NH adsorbed on (110)-oriented, Al/Co-terminated CoAl after prior adsorption of 6.6 AlCl per nm², surface cell area 0.91 nm²; r2SCAN+rVV10//rev-vdW-DF2 (remark: the same calculation in rev-vdW-DF2 missed its lab check on clean surfaces; the slab's lower magnetic state isn't used); formation energy relative to NH3(g) and H2(g): -0.23 eV; E_ads − E_ads(clean surface), positive if weaker: 0.30 eV